Calculated properties

compound & space group & system & functional & result \\
\hline
C15 TaV$_2$ & - & -0.75% strain applied along the [001] axis & PET-MAD-S 1.6 (machine-learned potential) & strain energy 0.671 meV/atom; uniaxial stress (tension positive) -1.843 GPa \\
ordered Ge$_{0.25}$Si$_{0.75}$ & P2/m, no. 10 & +1.6% isotropic strain within the (001) plane & Tersoff (force field) & strain energy 6.062 meV/atom; avg. in-plane stress (+ = tension) 2.881 GPa \\
ordered Ga$_{0.8}$Al$_{0.2}$As$_{0.8}$Sb$_{0.2}$ & Imm2, no. 44 & -1.2% strain applied along the [001] axis & PBE & strain energy 0.765 meV/atom; uniaxial stress (tension positive) -0.800 GPa \\
cubic BaZrO3 & Pm-3m & +1% biaxial strain in the (111) plane & rigid-ion Morse (force field) & strain energy 2.792 meV/atom; avg. in-plane stress (+ = tension) 2.995 GPa \\
Zn$_3$GeO$_4$ & R3m, no. 160 & +0.5% isotropic strain within the (0001) plane & r2SCAN+rVV10 & strain energy 0.420 meV/atom; avg. in-plane stress (+ = tension) 1.235 GPa \\
bismuth(III) chloride & Pm$\bar{3}$m, no. 221 & +2% isotropic strain within the (001) plane & PET-MAD-S 1.6 (machine-learned potential) & strain energy 8.799 meV/atom; avg. in-plane stress (+ = tension) 1.694 GPa \\
MgZn3O4 & Cm & +1.8% shear strain between [010] and [100] & PET-MAD-S 1.6 (machine-learned potential) & strain energy 0.485 meV/atom; τ$_{shear}$ 0.734 GPa \\
Hg$_6$SSe$_2$Te$_3$ & P3m1, no. 156 & sheared by +3.6% between the [0001] and [1$\bar{1}$00] axes & PBEsol & strain energy 1.555 meV/atom; τ$_{shear}$ 0.440 GPa \\